First-principles data

3R-molybdenum diselenide (R3m, no. 160), uniaxial strain ∥ [0001]: +2%; HSE06+D3; electron band mass 0.55 m_e; vs experiment: MoSe2 (P63/mmc): electron mass = 0.8 m_e (monolayer)
C30H20 (P-1, no. 2), external pressure of 2 GPa; HSE06+D3; calculated band-gap energy 2.08 eV
Cr2Al (I4/mcm, no. 140); vdW-DF3-opt2; DOS near EF (about ±0.2 eV) 1.118 states/eV per atom
alpha2-trititanium aluminide, +1% (11-20) biaxial strain; MACE-MPA-0+D3(BJ) (machine-learned potential); energy relative to the unstrained structure 1.995 meV atom⁻¹; average of the two in-plane principal stresses (tension taken as positive) 2.064 GPa